* C24H14N2O2S2 [No. 14]: rVV10 (remark: doubtful) electron effective mass m* 3.40 m₀
* Zn2CrO4 [C2/c]: PBEsol m_h* (harmonic average over directions) 1.842 m₀, largest single-site spin moment (m_max) 1.748 μ_B
* C3H6N8 [P-1], +2% biaxial strain in the (001) plane: r²SCAN+D4 (remark: doubtful) m_h* (harmonic average over directions) 3.254 m₀
* 211 MAX phase Zr2AlC: MACE-MPA-0 (machine-learned potential) volume per atom 17.3 A^3/atom
* Ba2CoPO6 [No. 225]: MS-B86bl total magnetic moment per atom 0.40 μB/atom
* TaNb2WC4 [R-3m], R-3m order with 40% unlike pairs: r2SCAN theoretical E_g 0.00 eV
* C22H24S4 [No. 2]: HSE06+D3(BJ) (remark: doubtful: the cell isn't fully relaxed) theoretical E_g 2.61 eV
* BaYCo2O5 [No. 123], NM calculation: PBEsol+SOC (remark: doubtful: it includes the strain energy of another functional's geometry) relative energy (reference: run with ferromagnetic initial moments) -60.48 meV per Co atom
* CrAg5 [Cmmm]: PBEsol ρ 9.935 g/cm³, average distance from each atom to its closest neighbor 2.840 Å, lattice parameter along the a axis 4.054 Å, cell length b 12.10 Å, unit-cell parameter c 4.030 Å, ⟨d_NN⟩ (Ag site, 12-fold coordination) 2.857 Å
* MgLa2FeO6 [C2/m], at 2 GPa: PET-OMat-S (machine-learned potential) volume per atom 11.8 A^3/atom
* Ca2ScPt7P3 [No. 119]: r2SCAN ΔE_f -1.16 eV per atom
* LaBiIn2O6 [Pmn21], +1% biaxial strain in the (010) plane: r2SCAN optical absorption threshold at 10 per micron 3.789 eV, power reflection coefficient at 589 nm 16.36 %, refractive index n (λ = 589 nm) 2.358, imaginary refractive index (589 nm) 0.000, refractive index n (λ = 193 nm) 2.208, imaginary refractive index (193 nm) 1.357
* Gd3TiO [P-4m2]: PBEsol (remark: doubtful) volume per atom 21.4 A^3/atom
* CaLa2MnO6 [R-3]: AM05 volume per atom 12.9 A^3/atom
* VIr4Ni3 [I4/mmm]: HSEsol theoretical E_g 0.00 eV
* ordered Sn0.8Ge0.2Te [No. 139], +3% axial strain in the [001] direction: PBEsol volume per atom 30.9 A^3/atom
* HfTiVSe6 [No. 8], +3% axial strain in the [010] direction: r²SCAN+D3(BJ) volume per atom 22.7 A^3/atom
* HfZr2Se6 [No. 163], under biaxial strain of -1% in the (0001) plane: r²SCAN+D3(BJ) strain perpendicular to the (0001) plane 0.446 %
* Cs4Ag2AsSb [No. 38]: r2SCAN volume per atom 39.9 A^3/atom
* FeRhF5 [No. 15]: PBE+U ΔE_f -2.14 eV per atom
* V3S2Te4 [No. 156]: HSE06 total magnetic moment per atom 0.37 μB/atom
* Hf4C2TeSe [P-6m2]: SevenNet-l3i5 (machine-learned potential) lowest ω_opt(Γ) (< 0 if imaginary) 43.39 cm^-1
* rock-salt zinc(II) sulfide [No. 225]: PBEsol DOS within ~0.2 eV of E_F 0.239 states/eV per atom, Fermi-surface average of v_F 3.658 10⁵ m/s
* KRhSe2 [No. 166]: PBE0 volume per atom 22.7 A^3/atom